Computed values

With SCAN, we obtain for ordered BiIn0.5Ga0.5O3 [P-6m2] (6 GPa) a hole eff. mass (directional harmonic avg.) of 1.299 m0. With PBE, we obtain for Al2GaPAs2 [I-4m2] a hole eff. mass (directional harmonic avg.) of 0.212 m0, a modulus of rigidity (Hill average) of 42.61 GPa, a Hill-averaged Young's modulus of 106.3 GPa, an elastic constant C11 of 135.6 GPa and an elastic constant C12 of 25.68 GPa. With PBE+D3(BJ), we obtain for ordered In0.4Al0.6As [C2] (+1% isotropic strain within the (001) plane) a hole eff. mass (directional harmonic avg.) of 0.128 m0. Calculations on HfGeO4 [I41/a] with GLLB-SC (remark: doubtful) yield a hole eff. mass (directional harmonic avg.) of 1.441 m0. Calculations on a two-dimensional crystal of HfS2 with PW91 yield a hole eff. mass (directional harmonic avg.) of 0.258 m0. With r2SCAN, we obtain for SnHf2Sr3O9 [P4/mmm] a hole eff. mass (directional harmonic avg.) of 1.330 m0. With PBE, we obtain for ordered Ge0.5Si0.5O2 [P21/c] a hole eff. mass (directional harmonic avg.) of 1.342 m0. With PBE+D3(BJ), we obtain for Janus SnSSe [P3m1] (uniaxial strain ε = +1.2% along [11-20]) a hole eff. mass (directional harmonic avg.) of 0.715 m0, a strain-induced change in total energy of 1.125 meV atom⁻¹ and a uniaxial stress (tension positive) of 1.188 GPa.